{"compound": "4H-SiC", "space_group": "P63mc", "system": "P on C's site next to a vacancy of C, on the quasi-cubic site of C and the quasi-cubic site of C, net spin 0 μB at charge +3 and 1 μB at charge +2", "method": "r2SCAN", "remark": "the pair isn't bound at some charges; from an extrapolated curve; such barriers missed their lab check, and real ones can be far lower", "classical barrier to electron trapping by the defect in charge state +3, from configuration-coordinate curves [eV]": 1.92}